reduced-density amorphous InGaZnO4 (ρ = 5.24 g cm⁻³), O atom (bonded to 1 In, 1 Ga and 1 Zn at 1.85 to 2.08 Å), defect-free, melt-quenched sample 6 by LAK on r2SCAN geometries (remark: such values missed their lab check; a learned potential made the glass) => ¹⁷O NMR quadrupolar coupling parameter C_Q 4.63 MHz